crystal	system	functional	remark	E_seg^FS, solute from a bulk substitutional site in Rh to the Rh fracture surface (negative = binding) [eV]
interfacial Al at coincident Rh(111)/Ti(0001)	1.00 nm² of interface per solute atom, supercell with 16:13 surface cells, rotation angle 13.9°, in-plane strains in Ti of 1.6% and 1.6%	r²SCAN	not checked against measurements; an idealized interface, with no sites tried inside the Ti; the conductor would break within itself first	-0.30